Crystal & Space group & Functional & ΔH$_{f}$ [eV/atom] \\
\hline
Sc$_{3}$Co$_{3}$Ge$_{2}$As & P$\bar{6}$2m, no. 189 & r2SCAN & -0.7 \\
Nb$_{4}$V$_{3}$Mn$_{11}$ & P$\bar{3}$m1, no. 164 & r2SCAN & 0.0 \\
Sn$_{5}$Ge$_{4}$ & P3, no. 143 & r2SCAN & 0.1 \\
PbTiO$_{2}$ & C2/m, no. 12 & r2SCAN+U+rVV10 & -2.4 \\